PdTeSe [P3m1], neutral H interstitial, 27-atom cell, from the pure elements by PBEsol -> formation energy 0.69 eV
Sn2Pt2Se5S3, sheet by HSE06 (remark: doubtful) -> electron affinity 4.48 eV
MoReS2Te2 [Imm2], (110) surface, 10.2 Å film by PBE -> ionization energy 4.62 eV
Pt [Fm-3m], neutral H interstitial, 27-atom cell, from the pure elements by SCAN (remark: doubtful: it includes the strain energy of another functional's geometry) -> formation energy 0.66 eV